DFT results

Calculations on a Si dangling bond (backed by two Si and one O) with added S near the interface of SiO2 on Si0.75Ge0.25(001) strained to Si (Si0.75Ge0.25 side of interface 2, d = 0.8 Å) with TASK (remark: one site in one model; a lower structure may be missing; the passivant also bonds to other atoms; the same calculation in HSE06 missed its lab check) yield a (+1/-1) charge transition level above the VBM of Si0.75Ge0.25 of 0.24 eV.